Computed values

Q: What does PBEsol give for trigonal Al₅GaPAs₅ [P3m1] ((0001)-plane biaxial strain: +1.2%) (remark: without LO-TO splitting)?
A: The highest phonon wavenumber at q = 0 (without LO–TO splitting) is 428 cm-1.

Task: estimate the PBEsol result for MgHg4SSeTe3 [Cm] (remark: without LO-TO splitting).
Answer: highest phonon wavenumber at q = 0 (without LO–TO splitting) 307 cm-1

Task: estimate the EAM (force field) result for tetragonal CuMoTi [P4/nmm] (remark: without LO-TO splitting).
Answer: highest phonon wavenumber at q = 0 (without LO–TO splitting) 260 cm-1

Task: estimate the PBEsol result for rhombohedral PdV₂N [R3m] (remark: without LO-TO splitting).
Answer: highest phonon wavenumber at q = 0 (without LO–TO splitting) 657 cm-1